Calculated properties

FI2KO5 (#7) was studied in r2SCAN+rVV10, where its volumetric mass density equals 4.02 g cm⁻³ and its cohesive energy of the solid equals 3.02 eV/atom.
Sr8Al12O21Te2 (Pm) was studied in DFT-r2SCAN, where its volumetric mass density equals 3.37 g cm⁻³ and its cohesive energy of the solid equals 5.84 eV/atom.